[PBEsol on r2SCAN geometries] rearranged form of amorphous Si3N4 with NH2 and NH, one impact of a neutral 5 eV O atom, incident along the normal, on a line that passes 1.12 Å from N 4.2 Å below the top and 0.41 Å from Si 5.2 Å below the top, slab at 0 K (remark: not checked against measurements; one trajectory, not a mean; a learned potential made the glass): lasting energy change (of the relaxed slab holding the O and whatever left it, at rest, over the untouched slab and the free projectile) = -2.21 eV